First-principles data

orthorhombic Ga1 N1 V2 Zr1 (space group Cmcm) was studied in PET-OMat-S (machine-learned potential), where its formation energy equals -0.8 eV/atom. Within AM05, orthorhombic Ag6 Sc3 Y1 (space group Amm2) (remark: doubtful: it includes the strain energy of another functional's geometry) is found to have a formation energy of -0.3 eV/atom. Within r2SCAN+D4, monoclinic Ga2 Se5 (space group C2/m) is found to have a formation energy of -0.5 eV/atom. Within HSE06, monoclinic Hg1 Mg2 N2 (space group C2/m) is found to have a formation energy of -0.2 eV/atom. monoclinic Cl6 Ge2 Pb1 (space group C2/m) was studied in LAK (remark: doubtful: it includes the strain energy of another functional's geometry), where its formation energy equals -1.1 eV/atom. Within PBEsol, tetragonal S3 Te2 Zn5 (space group I-4m2) is found to have a formation energy of -0.6 eV/atom. Within SevenNet-0 (machine-learned potential), monoclinic Au2 Ga2 S1 Se3 (space group C2) is found to have a formation energy of -0.4 eV/atom. Within MACE-MPA-0 (machine-learned potential), VWCo2Sb2 (space group P-4m2) is found to have a formation energy of 0.1 eV/atom.